Computed values

r²SCAN+rVV10 predicts that Si adatom on a freestanding MoSi2N4 monolayer has a favored charge state with the Fermi energy at the gap centre of 0.00 e.
rev-vdW-DF2 gives substitutional defect (NH3)_S in an unsupported 2H-WS2 monolayer a favored charge state with the Fermi energy at the gap centre of 0.00 e.
rev-vdW-DF2 with HSE06 band edges predicts that the point defect Si_i in c-BN (atoms exchanged with reservoirs of the pure elements) (remark: a lower state may be missing; the guest may have taken a host atom's site; not checked against measurements) has a preferred defect charge q with the electron chemical potential at mid-gap of 1 e.
dielectric-dependent range-separated hybrid r²SCAN gives an adatom of Mg on free-standing monolayer 2H-MoSe2 a favored charge state with the Fermi energy at the gap centre of 1 e, a most positive stable charge state of 1 e and a smallest stable q (signed) of 0.00 e.